Calculated properties

optB88-vdW//r2SCAN+rVV10 run on clean Ru(0001) surface, tetrakis(dimethylamido)hafnium adsorbed on a full inhibitor layer of hexafluoroacetylacetone (enol) (bound by Hhfac → C5HO2F6* + ½ H2; 2.5 per nm²), 1.57 nm² cell (remark: not checked against measurements) finished: molecular adsorption energy (negative if bound) = -1.09 eV
RPBE at r2SCAN's lattice run on zinc-blende InP (F-43m), C on P's site next to S on P's site, charge 0, Cs symmetry, local vibrational mode: the 3rd highest of 3, mainly a stretch of In-C finished: harmonic vibrational frequency (64-site supercell, single k-point) = 506 cm⁻¹
DFT-HSE06 run on cubic Sc₂O₃, Si_Sc center, on the 24d site with 6 O neighbours at a mean 2.12 Å, with the pure elements as reservoirs (remark: a hybrid suits this metal reservoir poorly; not checked against measurements) finished: formation energy for EF in the middle of the band gap = 3.22 eV, favored charge state for the Fermi level at the gap center = 1 e, E_f(q = +1, EF = E_VBM) = 0.36 eV, E_f(q = -1, EF = E_VBM) = 10.44 eV
r2SCAN ΔSCF run on amorphous In-Ga-Zn oxide (In:Ga:Zn = 5:1:6), Zn atom (neighbours O at 1.94, 1.95, 1.97 and 2.00 Å; nearest metal Zn at 2.85 Å; 3.74 Å from the defect) at interstitial H (charge +1; as a hydroxyl; nearest metals Zn at 2.5 Å, Zn at 2.6 Å, In at 2.7 Å, In at 3.0 Å and Zn at 3.3 Å) (remark: not checked against measurements; a learned potential made the glass; without the cell's charged background, about 0.2 eV higher per unit of positive charge) finished: Zn 2p core-level shift (CLS) from the mean Zn binding energy in the pristine film = -0.54 eV